* hexagonal TmCo3B2(11-20) surface in P6/mmm, terminated by 2 Co, with TmCoB2 beneath: r²SCAN work function φ 4.2 eV
* monoclinic SrCa3Cu(10-1) surface in P21/m, Ca-terminated, with Ca and Sr beneath: r²SCAN work function φ 2.7 eV
* trigonal AlGeTe3(10-11) surface in P-31m, Te-terminated, with Ge beneath: r²SCAN+rVV10 work function φ 4.9 eV
* Sr7Ru6O21 in R3, (01-12) surface, ending in O (out of SrO2) over Ru: r²SCAN work function φ 4.3 eV
* tetragonal LaNiSi(101) surface in I41md, La-terminated, with Si beneath: r²SCAN work function φ 2.6 eV
* trigonal V6C5(10-10) surface, V2C5-terminated, with 4 V beneath: r²SCAN work function φ 3.9 eV
* trigonal Sr3Mn2WO9(0001) surface in P-3m1, terminated by a half-occupied layer of Mn, with SrO3 beneath: r²SCAN work function φ 2.8 eV
* rhombohedral Rh3ZnIn3(10-11) surface in R-3m, Rh2ZnIn-terminated, with RhIn2 beneath: r²SCAN work function φ 4.6 eV
* hexagonal Y6RhSb2(11-20) surface in P-62m, Y-terminated, with 2 Y beneath: r²SCAN+rVV10 work function φ 3.2 eV
* tetragonal Al8Ge(100) surface in I4/mmm, terminated by a half-occupied layer of Al2Ge, with 3 Al beneath: r²SCAN work function φ 4.2 eV
* YPdSn in P-62m, (10-10) surface, ending in Sn over Pd: r²SCAN work function φ 4.6 eV
* rhombohedral Ni3Cu(0001) surface in R-3m, Cu-terminated, with Ni beneath: r²SCAN work function φ 5.0 eV
* Sc4SiSe3 in I4/mmm, (001) surface, ending in Sc2SiSe over Sc: r²SCAN work function φ 3.6 eV
* orthorhombic Y2Ru4IrB4(010) surface in Fmmm, terminated by a half-occupied layer of Y2Ir, with 2 B beneath: r²SCAN work function φ 3.4 eV
* monoclinic DyNi2B2(101) surface in C2/c, NiB-terminated, with Dy beneath: r²SCAN work function φ 3.9 eV
* orthorhombic CoPt(001) surface in Pmma, Pt-terminated, with Co beneath: r²SCAN work function φ 5.1 eV
* tetragonal Ta5Sb4(100) surface in I4/m, Sb-terminated, with Ta beneath: r²SCAN work function φ 4.8 eV
* cubic Sr21In8Pb7(111) surface in Fm-3m, In-terminated, with Sr beneath: r²SCAN work function φ 3.2 eV
* perovskite SrVO3(100) surface, SrO-terminated, with VO2 beneath: r²SCAN work function φ 1.8 eV
* hexagonal SmAuGe(10-12) surface in P63mc, Au-terminated, with Ge and 2 Sm beneath: r²SCAN work function φ 3.6 eV
* ZnInGaTeSe3 in P1, (001) surface, ending in half a plane of Te over Se: r²SCAN+rVV10 work function φ 5.3 eV
* orthorhombic Zr4CuO2(100) surface in Cmcm, Zr4CuO2-terminated, with Zr4CuO2 beneath: r²SCAN work function φ 3.1 eV
* Ho6Ni2Sn in Immm, (011) surface, ending in Sn over Ho: r²SCAN work function φ 3.6 eV
* TaCr2 in Fd-3m, (100) surface, ending in half a plane of Ta over 2 Cr: r²SCAN work function φ 4.1 eV
* tetragonal SmAgAs2(112) surface in P4/nmm, As-terminated, with Sm beneath: r²SCAN work function φ 4.3 eV
* cubic Ni7Ir(110) surface in Fm-3m, terminated by a half-occupied layer of Ni, with Ni3Ir beneath: r²SCAN work function φ 4.6 eV
* orthorhombic EuCuIn4(001) surface in Cmcm, In-terminated, with In and In beneath: r²SCAN work function φ 4.2 eV
* cubic Co7NiSi16(100) surface in Fm-3m, Co3Ni-terminated, with 8 Si beneath: r²SCAN work function φ 3.9 eV
* Hf2GaC in R-3m, (0001) surface, ending in Ga over Hf: r²SCAN work function φ 4.5 eV
* CsCl-type SnTe(111) surface, terminated by a half-occupied layer of Sn, with Te beneath: r²SCAN+rVV10 work function φ 4.7 eV; vs experimental value: SnTe (cubic, Fm-3m): work function 5.4 eV (298 K)
* tetragonal CaY4Ag5(100) surface in P4/mmm, terminated by 5 Ag, with CaY4 beneath: r²SCAN work function φ 4.0 eV
* BaSn in Cmcm, (001) surface, ending in half a plane of BaSn over BaSn: r²SCAN work function φ 2.9 eV